First-principles data

Formula; Case; Functional; Remark; Energy of the transition state relative to the gas-phase reactant [eV]
reaction Ru(PhEt)(chd)* → Ru(PhEt)* + chd* on Ru(0001) precovered with 7.5 O per nm²; 1.59 nm² cell, PhEt: ethylbenzene, chd: 1,3-cyclohexadiene; r2SCAN+rVV10//rev-vdW-DF2; "the same calculation in rev-vdW-DF2 missed its lab check on clean surfaces' barriers; the path may rise further; any barrier to entering the layer is left out; only an estimate, as no saddle converged"; -0.56
NH₃* → NH₂* + H* on Mo(110) precovered with 1.8 CH₂CHCHCH₂/nm²; 1.12 nm² cell; r2SCAN+rVV10//rev-vdW-DF2; "the same calculation in rev-vdW-DF2 missed its lab check on clean surfaces' barriers; the layer has a lower arrangement that the search missed; any barrier to entering the layer is left out"; -0.31